- gas-phase reaction AlHCl2 → AlCl + HCl: rev-vdW-DF2//PBE0-D3(BJ) (remark: the same calculation in ωB97M-V missed its lab check) Δ_rH(298 K) 197.5 kJ mol⁻¹
- gas-phase reaction Pt(MeCp)(CH3)3 → Pt(MeCp)(CH3)2 + CH3: RPBE//PBE0-D3(BJ) (remark: not checked against measurements) Δ_rH(298 K) 172.2 kJ mol⁻¹